{"formula": "HfZrW3Ti3Si8", "sg": "#25", "case": "biaxial ε∥ = +2.4%, (001) plane", "xc": "PBE", "cell length a [Å]": 3.212, "length of lattice vector b [Å]": 8.269, "lattice parameter c [Å]": 9.651, "calculated density [g cm⁻³]": 7.707, "average nearest-neighbor distance [Å]": 2.660, "shortest Zr nearest-neighbour distance [Å]": 2.763}